Calculated properties

TiRuP in Pnma | r²SCAN | ħω_p 2.68 eV | Fermi velocity v_F (rms) 2.25 ×10⁵ m/s | interconnect figure of merit ρλ 16.6 ×10⁻¹⁶ Ω m² | smallest intraband plasma frequency 2.37 eV | largest principal value of ω_p 3.02 eV | ρλ product along the best axis 13.7 ×10⁻¹⁶ Ω m²
PtZn₄ in I4/m, no. 87 | r²SCAN | ħω_p 6.61 eV | Fermi velocity v_F (rms) 10.6 ×10⁵ m/s | interconnect figure of merit ρλ 12.5 ×10⁻¹⁶ Ω m² | smallest intraband plasma frequency 6.36 eV | largest principal value of ω_p 6.73 eV | ρλ product along the best axis 12.1 ×10⁻¹⁶ Ω m²
CuGa₅O₈ in F4̄3m, no. 216 | r²SCAN | ħω_p 1.29 eV | Fermi velocity v_F (rms) 1.70 ×10⁵ m/s | interconnect figure of merit ρλ 118 ×10⁻¹⁶ Ω m²
Sc₄As₃S in Cmmm, no. 65 | r²SCAN | ħω_p 3.90 eV | Fermi velocity v_F (rms) 6.99 ×10⁵ m/s | interconnect figure of merit ρλ 22.7 ×10⁻¹⁶ Ω m² | smallest intraband plasma frequency 3.87 eV | largest principal value of ω_p 3.92 eV | ρλ product along the best axis 22.4 ×10⁻¹⁶ Ω m²
BaPdZn in P2₁3, no. 198 | r²SCAN | ħω_p 2.46 eV | Fermi velocity v_F (rms) 2.94 ×10⁵ m/s | interconnect figure of merit ρλ 25.6 ×10⁻¹⁶ Ω m²
Ca₂Cu₃AuAs₄ in P4̄m2, no. 115 | r²SCAN | ħω_p 4.29 eV | Fermi velocity v_F (rms) 6.28 ×10⁵ m/s | interconnect figure of merit ρλ 18.9 ×10⁻¹⁶ Ω m² | smallest intraband plasma frequency 2.34 eV | largest principal value of ω_p 4.98 eV | ρλ product along the best axis 14.3 ×10⁻¹⁶ Ω m²
MgZn3 in P63/mmc | r²SCAN | ħω_p 6.49 eV | Fermi velocity v_F (rms) 10.2 ×10⁵ m/s | interconnect figure of merit ρλ 12.9 ×10⁻¹⁶ Ω m² | smallest intraband plasma frequency 5.81 eV | largest principal value of ω_p 6.80 eV | ρλ product along the best axis 12.5 ×10⁻¹⁶ Ω m²
La₂AgZn₆ in Fm3̄m, no. 225 | r²SCAN | ħω_p 3.47 eV | Fermi velocity v_F (rms) 3.37 ×10⁵ m/s | interconnect figure of merit ρλ 14.9 ×10⁻¹⁶ Ω m²